Calculated properties

## gaseous SO2, name: sulfur dioxide
ωB97M-V//ωB97X-D3(BJ) results
S 3p share of the extra electron's orbital in the relaxed anion: 52 %
O 2p share of the extra electron's orbital in the relaxed anion: 44 %
share of the extra electron's orbital in the relaxed anion that lies outside the free atoms' occupied shells: 4 %
root-mean-square radius of the extra electron's orbital in the relaxed anion: 1.6 Å

## gaseous SBr, name: sulfur monobromide
ωB97M-V//ωB97X-D3(BJ) results
S 3p share of the extra electron's orbital in the relaxed anion: 86 %
Br 4p share of the extra electron's orbital in the relaxed anion: 13 %
root-mean-square radius of the extra electron's orbital in the relaxed anion: 1.6 Å

## gaseous Ge(SH)3, name: tris(sulfanyl)germanium
ωB97M-V//ωB97X-D3(BJ) results
S 3p share of the extra electron's orbital in the relaxed anion: 46 %
Ge 4p share of the extra electron's orbital in the relaxed anion: 30 %
Ge 4s share of the extra electron's orbital in the relaxed anion: 19 %
root-mean-square radius of the extra electron's orbital in the relaxed anion: 2.2 Å

## gaseous WS3, name: tungsten trisulfide
ωB97M-V//ωB97X-D3(BJ) results
S 3p share of the extra electron's orbital in the relaxed anion: 100 %
root-mean-square radius of the extra electron's orbital in the relaxed anion: 2.5 Å

## gaseous IrS3, name: iridium trisulfide
ωB97M-V//ωB97X-D3(BJ) results
S 3p share of the extra electron's orbital in the relaxed anion: 70 %
Ir 5d share of the extra electron's orbital in the relaxed anion: 30 %
root-mean-square radius of the extra electron's orbital in the relaxed anion: 1.8 Å

## gaseous CuS, name: copper monosulfide
ωB97M-V//ωB97X-D3(BJ) results
S 3p share of the extra electron's orbital in the relaxed anion: 90 %
Cu 3d share of the extra electron's orbital in the relaxed anion: 6 %
share of the extra electron's orbital in the relaxed anion that lies outside the free atoms' occupied shells: 4 %
root-mean-square radius of the extra electron's orbital in the relaxed anion: 1.6 Å

## gaseous Ge(SH)4, name: tetrakis(sulfanyl)germane
ωB97M-V//ωB97X-D3(BJ) results
S 3p share of the extra electron's orbital in the relaxed anion: 55 %
Ge 4s share of the extra electron's orbital in the relaxed anion: 25 %
Ge 4p share of the extra electron's orbital in the relaxed anion: 16 %
root-mean-square radius of the extra electron's orbital in the relaxed anion: 2.5 Å

## gaseous SO, name: sulfur monoxide
ωB97M-V//ωB97X-D3(BJ) results
S 3p share of the extra electron's orbital in the relaxed anion: 60 %
O 2p share of the extra electron's orbital in the relaxed anion: 36 %
share of the extra electron's orbital in the relaxed anion that lies outside the free atoms' occupied shells: 4 %
root-mean-square radius of the extra electron's orbital in the relaxed anion: 1.6 Å